DFT results

At the r2SCAN+SOC level, VWC [P31m] shows a formation energy of -0.37 eV/atom.